We ran r2SCAN meta-GGA on an O atom (bonded to 2 In and 1 Ga; 3.74 Å from the defect) at an O vacancy (charge +2; the missing O was bonded to 1 In and 2 Ga; nearest metals Ga at 2.3 Å, Ga at 2.4 Å, In at 2.4 Å, Ga at 3.1 Å and Ga at 3.1 Å) in amorphous In-Ga oxide (In:Ga = 2:1) (remark: such values missed their lab check; a learned potential made the glass; the structure isn't a minimum in HSE06; includes a lasting rearrangement of the glass) and found that its quadrupole coupling C_Q of ¹⁷O is 3.12 MHz and its field-gradient asymmetry η is 0.27.